Compound; Symmetry; Case; Functional; Remark; Dilute-limit defect resistivity per at.% [μΩ cm per at.%]
Ta; Im-3m; Si on Ta's site; r2SCAN + defect scattering theory; -; 5.41
LuAl3; Pm-3m; C at an interstitial site (C_i); LAK + defect scattering theory; not checked against measurements; 14.6